compound  symmetry  functional  formation energy [eV per atom]
RbLi2Sb  Pmmn  r2SCAN+rVV10  -0.69